formula & space group & method & result \\
\hline
GaSiCN & Pmm2, no. 25 & r²SCAN & magnetic moment per atom 0.00 Bohr magnetons per atom \\
Tl$_{4}$In$_{8}$SnSi$_{2}$Te$_{19}$ & C2, no. 5 & r2SCAN+rVV10 & modulus of rigidity 10 GPa; Young's modulus E 26 GPa \\